## 3C-SiC (space group F-43m), Mo on Si's site, net spin 1 μB at charge +1 and 2 μB at charge 0
r2SCAN meta-GGA results
remark: such values missed their lab check
PL band width W(0 K) for electron capture by the +1 state: 0.38 eV
emission linewidth at 0 K for hole capture by the 0 charge state: 0.38 eV

## tetragonal germanium(IV) oxide, technetium incorporated on the germanium sublattice (Tc_Ge), net spin moment: 1 μB for charge +2, 2 μB for charge +1
HISS results
remark: such values missed their lab check
PL band width W(0 K) for electron capture by the +2 state: 0.58 eV

## β-gallium sesquioxide, phosphorus incorporated on the oxygen sublattice (P_O), 4-fold Ga-coordinated O site, mean distance 2.01 Å, total magnetic moment 0 μB for q = +5 and 1 μB for q = +4
DD-r2SCAN results
remark: it has rearranged away from the named sites; the same atoms are lower as another defect; one charge is never the lowest (negative U); an unsure charge correction; the host also self-traps holes; such values missed their lab check
emission linewidth at 0 K for hole capture by the +4 charge state: 0.55 eV

## zincblende gallium monoarsenide (space group F4̄3m), rhodium incorporated on the gallium sublattice (Rh_Ga), net spin moment: 2 μB for charge 0, 3 μB for charge -1
HISS results
remark: the spin is unsure; such values missed their lab check
PL band width W(0 K) for electron capture by the 0 state: 0.13 eV

## B1 magnesium monoxide, germanium incorporated on the magnesium sublattice (Ge_Mg), net spin moment: 1 μB for charge +1, 0 μB for charge 0
DD-r2SCAN results
remark: one charge is never the lowest (negative U); such values missed their lab check
PL band width W(0 K) for electron capture by the +1 state: 0.78 eV
emission linewidth at 0 K for hole capture by the 0 charge state: 0.72 eV

## zincblende SiGe, vacancy-oxygen pair (V_Si–Oᵢ), ordered-alloy cell, N↑ − N↓ equivalent to 1 μB with defect charge -1 and 0 μB with defect charge -2
r2SCAN meta-GGA results
remark: the same atoms are lower as another defect; such values missed their lab check
emission linewidth at 0 K for hole capture by the -2 charge state: 0.10 eV

## α-Al2O3 (space group R-3c), C on O's site, net spin 1 μB at charge -1 and 0 μB at charge -2, in a metastable form at charge -2
r2SCAN meta-GGA results
remark: such values missed their lab check
PL band width W(0 K) for electron capture by the -1 state: 0.75 eV
emission linewidth at 0 K for hole capture by the -2 charge state: 0.76 eV

## monoclinic hafnium(IV) oxide, silicon-vacancy pair (Si_Hf–V_O), oxygen site having 3 hafnium neighbours, mean distance 2.08 Å, excess of spin-up over spin-down worth 1 μB at charge +1 and 0 μB at charge 0, charge 0 relaxed to a metastable form
r2SCAN meta-GGA results
remark: one charge is never the lowest (negative U); the host also self-traps holes; such values missed their lab check
emission linewidth at 0 K for hole capture by the 0 charge state: 0.60 eV

## hexagonal gallium mononitride, cadmium-magnesium pair (Cd_Ga–Mg_Ga), net spin moment: 2 μB for charge 0, 1 μB for charge -1
HISS results
remark: such values missed their lab check
PL band width W(0 K) for electron capture by the 0 state: 0.42 eV

## c-elemental silicon, gold-boron pair (Au_Si–B_Si), net spin moment: 1 μB for charge +1, 2 μB for charge 0
HISS results
remark: the spin is unsure; such values missed their lab check
PL band width W(0 K) for electron capture by the +1 state: 0.11 eV
emission linewidth at 0 K for hole capture by the 0 charge state: 0.11 eV

## low quartz (silicon(IV) oxide), hafnium-fluorine pair (Hf_Si–Fᵢ), total spin moment of 1 μB in the 0 charge state and 0 μB in the -1 charge state, with a metastable structure in the -1 charge state
DD-r2SCAN results
remark: such values missed their lab check
PL band width W(0 K) for electron capture by the 0 state: 0.77 eV
emission linewidth at 0 K for hole capture by the -1 charge state: 0.66 eV

## rutile SnO2 (space group P42/mnm), Hg on Sn's site, net spin 2 μB at charge 0 and 1 μB at charge -1
HSE06 hybrid DFT results
remark: such values missed their lab check
emission linewidth at 0 K for hole capture by the -1 charge state: 0.46 eV

## hexagonal boron nitride, vacancy on the nitrogen sublattice (V_N), net spin moment: 1 μB for charge 0, 0 μB for charge -1
HSE06 hybrid DFT results
remark: such values missed their lab check
PL band width W(0 K) for electron capture by the 0 state: 0.44 eV
emission linewidth at 0 K for hole capture by the -1 charge state: 0.54 eV

## HfZrO4 (space group Pc), W on Hf's site next to interstitial H, net spin 1 μB at charge -2 and 0 μB at charge -3, in a metastable form at charge -2
DD-r2SCAN results
remark: the host also self-traps holes; such values missed their lab check
emission linewidth at 0 K for hole capture by the -3 charge state: 0.47 eV

## cubic diamond (carbon), silver at a substitutional site (Ag_C), net spin moment: 2 μB for charge +1, 3 μB for charge 0
HISS results
remark: the spin is unsure; such values missed their lab check
PL band width W(0 K) for electron capture by the +1 state: 0.17 eV
emission linewidth at 0 K for hole capture by the 0 charge state: 0.19 eV

## Si₂N₂O (disilicon dinitride oxide) (space group Cmc2₁), vanadium incorporated on the silicon sublattice, net spin moment: 1 μB for charge 0, 2 μB for charge -1
r2SCAN meta-GGA results
remark: such values missed their lab check
PL band width W(0 K) for electron capture by the 0 state: 0.59 eV
emission linewidth at 0 K for hole capture by the -1 charge state: 0.59 eV